DFT results

Crystal; Space group; System; Theory; Remark; Surface energy σ [J/m^2]
LuFe4B; P6/mmm; (20-21) facet; r2SCAN; -; 2.4
CaSbF5; Cc; (010) surface; r2SCAN; -; 0.2
SrCaMgSi2O7; P21; (10-1) surface; r2SCAN; -; 1.0
NdMoBO6; P21/c; (10-1) facet; r2SCAN; -; 0.8
ZnSb2O6; P42/mnm; (101) surface; r2SCAN; -; 1.4
dihafnium silicide; I4/mcm; (110) facet; PBEsol; -; 2.7
Be2SnGeP4; I-4; (114) facet; r2SCAN; may be polar; 1.1
Ca2NiRh3; R-3m; (11-23) facet, without spin polarization; r2SCAN; -; 1.6
Pr4Cu3Bi8; P-4m2; (113) surface; r2SCAN; -; 0.7
kagome Fe3Sn2; -; (01-12) facet; r2SCAN; perhaps lowered by a distortion; 1.1
Ta4W3; I4/mmm; (107) surface; r2SCAN; -; 3.0
BaMg6Si2; C2/m; (31-1) surface; r2SCAN; -; 0.7
FeCo3; Pm-3m; (100) facet; r2SCAN; -; 2.5
sigma-phase Nb2Ir; -; (201) facet; r2SCAN+rVV10; -; 3.2
LaNi2Si; R-3m; (0001) surface, no spin; r2SCAN; -; 1.4
Ag2CuPSe4; I-4; (001) facet; r2SCAN; may be polar; 0.8
CaAgIn4; Cmcm; (150) facet; r2SCAN; -; 0.6
Pd7Te3; C2/m; (001) facet; r2SCAN; perhaps lowered by a distortion; 0.4
Zr2AuSb3; P-4m2; (110) facet; r2SCAN; -; 1.0
Ti3MoIr2; P-3m1; (01-14) facet; r2SCAN; -; 3.0
CuPt2Te6; P-31m; (0001) surface; r2SCAN+D4; -; 0.3
Zr27AsTe26; P-6m2; (10-10) facet; r2SCAN; -; 0.8
CaPd4Si2; P42/mnm; (201) facet; r2SCAN; -; 1.4
Sc3Ir4Ga8; Fm-3m; (111) facet; r2SCAN; -; 1.4
Ti3InO; Cmcm; (130) facet; r2SCAN; -; 1.6
MnFeB; Fmmm; (101) facet; r2SCAN; -; 2.3
ZrPt2Cu; P4/mmm; (100) facet; r2SCAN; -; 1.6
scandium monogermanide; Pnma; (001) facet; r2SCAN; -; 1.2
keutschite (AgCu2AsS4); -; (001) facet; r2SCAN; may be polar; 0.6
Tm13In2; P-1; (221) facet; r2SCAN; -; 1.1
BiOS; I4/mmm; (107) facet; r2SCAN+rVV10; may be polar; 0.7
Ti16C5N3; Cm; (11-1) surface; r2SCAN; -; 2.3